When Ta$_{10}$ZrV (space group C2/m, monoclinic) is calculated with mBEEF (remark: doubtful: it includes the strain energy of another functional's geometry), the energy of mixing from Ta5V and Ta5Zr in the Cmmm structure is 19.96 meV/atom.